We ran r²SCAN on Rb4Hf5O12 (space group P-3m1) and found that its m_e* is 1.60 m₀.